Computed values

tetragonal Zr2AuH2 [#139] (temperature: 300) was studied in PET-OMAD, anharmonic (SCPH), static frequency at 300 K (on a structure that the potential relaxed and DFT didn't), where its static frequency of the lowest Γ-point optical phonon at 300 K from SCPH with a machine-learned potential equals 101 cm^-1.